Computed values

Task: estimate the DD-PBE0 on HSE06 geometries result for Se on O's site in InGaZnO4 (P2/m) (Ga and Zn ordered in rows, charge +1, spin 1/2, on the O site with 2 Ga and 2 Zn at a mean 2.03 Å, about Cs symmetry, nucleus: In with 6 O at 2.13 to 2.25 Å, 4.65 Å from the atom with the most spin, mean of 2 alike) (remark: this charge is never the stable one; the isotropic part lacks core polarization).
Answer: indium-115 isotropic HFC constant -17.3 MHz and axial hyperfine parameter b for indium-115 (with A∥ = a + 2b) 0.74 MHz

Task: estimate the ωB97M-V/SMD//B3LYP-D4 result for the aqueous cleavage of the In-O bond of In(OH)2(H2O)-OSn(OH)3 (a cluster model of an oxide of In, Ga, Zn or Sn, such as IGZO or ITO) by H3PO4 (1 M etchant, 3 more waters treated explicitly, bond from the metal to the incoming group forms first) (remark: this method missed its lab check; includes the metal's uptake of water; the metal may hold too few waters; forms with a further bridge, which can be much lower, were left out).
Answer: free energy of the pre-reaction complex with respect to the isolated reactants at 25 °C -78.7 kJ/mol, G_rel of the intermediate after coordination of a new non-water ligand to the metal and before bond cleavage (25 °C, reference: separated reactants) -130.8 kJ/mol, Gibbs free energy of TS2 (In–O bond cleavage) relative to the separated reactants at 25 °C -87.9 kJ/mol and free energy of the product complex with respect to the isolated reactants at 25 °C -90.0 kJ/mol

Q: What does DFT (r2SCAN) give for Sc at the Σ5 (210)[001] symmetric tilt grain boundary in fcc Rh (substituting for Rh, 3.1 solute atoms per nm²)?
A: The min. Sc-Rh interatomic distance, d_min is 2.83 Å, the Bader charge on the scandium solute is 1.64 e and the grain boundary expansion relative to the clean boundary, measured along the boundary normal is 0.13 Å.

Task: estimate the rev-vdW-DF2 result for Si in place of one Ir atom in the top plane of the stepped Ir(211) surface (remark: this method missed its lab check on pure metals).
Answer: Si-for-Ir substitution energy vs. solid silicon and iridium -1.93 eV and E_segr from a like site at 4.6 Å depth to this site (negative if exothermic) -1.74 eV

Task: estimate the optB88-vdW//r2SCAN+rVV10 result for the reaction O-H* + Hf(MeCp)2Me2 → O-Hf(MeCp)2Me* + CH4 (Hf(MeCp)2Me2 = dimethylbis(methylcyclopentadienyl)hafnium) on amorphous SiO2 with 4.1 OH per nm² (1.45 nm² cell) (remark: r2SCAN+rVV10 missed its lab check on barriers; one patch of a glass that a learned potential made; the slab has a lower form).
Answer: barrier height measured from the adsorbed state 0.52 eV and saddle-point energy relative to the isolated reactants -0.78 eV

Q: What does B2GP-PLYP-D3(BJ)//ωB97X-D3(BJ) give for the gas-phase dissociative ionization e⁻ + SiF2Br → SiF2⁺ + Br + 2 e⁻ (remark: not checked against measurements)?
A: The thermochemical onset at 0 K is 12.57 eV.

Task: estimate the HSE06 on r2SCAN geometries result for a Zn atom (bonded to 4 O; 2.87 Å from the defect) at interstitial H (charge -1; as H on metal; nearest metals Zn at 1.6 Å, Zn at 1.9 Å, In at 2.7 Å, Zn at 2.9 Å and Zn at 2.9 Å) in a-In-Zn-O (cation ratio In:Zn = 1:3) (remark: such values missed their lab check; a learned potential made the glass; usually not the lowest form at this charge; includes a lasting rearrangement of the glass).
Answer: ⁶⁷Zn NQCC (C_Q) 19.1 MHz

Task: estimate the HSE06 on r2SCAN+rVV10 geometries result for a free-standing (001) film of 4 cation layers cut from polar orthorhombic (Pca21) ZrO2 (polar axis c, 1×2 cell, with 1 × (O²⁻ added on the positive face and O²⁻ taken off on the negative face) per 53 Å² cell) (remark: not checked against measurements; it may have no barrier to the lower form; only metastable).
Answer: surface energy σ (mean of both faces) 1.8 J/m^2, energy measured from that of the bulk P21/c monoclinic structure 794.6 meV per cation and electron potential energy in vacuum outside the positive polar surface minus that outside the negative one -0.89 eV

Task: estimate the LC-ωPBE-D3(BJ)/SMD//B3LYP-D4 with no outer waters and a literature proton hydration energy result for the aqueous half-reaction [MoCl3(OH)(H2O)2] + e⁻ ⇌ [MoCl3(OH)(H2O)2]⁻ (remark: the same calculation in ωB97M-V/SMD missed its lab check; the method's mean absolute error on like measurements is 0.44 V).
Answer: standard reduction potential vs. SHE 0.18 V

Task: estimate the DFT (r2SCAN) result for O interstitial in amorphous In-Ga-Zn-O (In:Ga:Zn = 1:2:1) (at a site where it rests at charge 0 as a peroxide ion, with O bonded to In at 2.11 Å, Zn at 2.11 Å, and O bonded to Ga at 1.85 Å, In at 2.32 Å, Fermi level at the conduction band minimum, against ½O2) (remark: a learned potential made the glass; not checked against measurements, and a related check on crystals missed; a single hole may be bound too weakly; one site in one model).
Answer: formation energy of the defect in the -1 charge state 0.11 eV

Task: estimate the hybrid DFT (HSE06) result for an O vacancy with added S near the interface of amorphous SiO2 on amorphous InGaZnO4 (model 2) (1.7 Å into the amorphous SiO2 from interface 1) (remark: one site in one model; this method missed its lab check).
Answer: (+2/0) charge transition level above the a-InGaZnO₄ VBM 1.47 eV

Task: estimate the RPBE//rev-vdW-DF2 result for the surface step cyclo[CH(SiH₂)CHCHCHCH]* → (Cp)* + SiH₂* on the Si-terminated C54-TiSi₂(111) surface (remark: not checked against measurements; the surface itself rearranges).
Answer: reaction energy for separately adsorbed reactants and products -0.20 eV